Simulation summary

| Crystal | Space group | System | Functional | Result |
|---|---|---|---|---|
| Ti3SnO | Pm-3m | (100) surface | DFT-r2SCAN | γ<sub>surf</sub> 1.32 J m⁻² |
| Ca<sub>2</sub>Mg(BO<sub>3</sub>)<sub>2</sub> | C2/m | - | DFT-HSE06 | theoretical smallest direct gap 6.30 eV |
| Y<sub>2</sub>CuSe | Cmcm | - | DFT-r2SCAN | G 36 GPa; elastic modulus 93 GPa |
| CaSb2F8 | C2 | - | DFT-HSE06 | theoretical bandgap 6.06 eV |
| NbCoAl | Cmcm | - | DFT-PBEsol | magnetic moment 0.00 μB per atom |
| BaCaF<sub>4</sub> | Cmc2<sub>1</sub> | - | DFT-r2SCAN | enthalpy of formation -4.14 eV atom⁻¹ |
| Ca3MoO6 | R-3 | - | DFT-r2SCAN | enthalpy of formation -2.95 eV atom⁻¹ |
| Y3RuO7 | Amm2 | - | DFT-r2SCAN | atomic volume 12.8 Å³/atom |